Computed values

formula; space group; system; functional; remark; surface energy [J/m²]
ZrHfN (100) surface; Pmn21, orthorhombic; film thickness 6.6 Å; PET-OMAD-S (machine-learned potential); -; 2.26
NaCl-type lutetium bismuthide (001) surface; -; film thickness 9.3 Å; GGA-PBE; -; 0.49
baddeleyite-type hafnium dioxide (001) surface; -; film thickness 10.3 Å; TPSS; doubtful: it includes the strain energy of another functional's geometry; 1.57
CaGe2; P-3m1; (11-20) surface, 14.2 Å film; GGA-PBE; -; 0.64
TiAlC2; R-3m; (10-10) surface, 3.6 Å film; DFT-LDA; doubtful: it includes the strain energy of another functional's geometry; 1.89
ScInN2; C2/m; (010) surface, 4.9 Å film; GGA-PBEsol; doubtful: it includes the strain energy of another functional's geometry; 2.48
ScMg2 (10-10) surface; P63/mmc, hexagonal; film thickness 8.3 Å; r²SCAN; -; 0.92
calcium diantimonide (010) surface; P21/m, monoclinic; film thickness 10.7 Å; WC; doubtful; 0.70